First-principles data

Crystal  Symmetry  Functional  Volume [Å³ per atom]
ordered Ba0.5Sr0.25Ca0.25S  #10  DFT (r2SCAN)  29.1
CdZn4STe4  I-4  AM05  27.9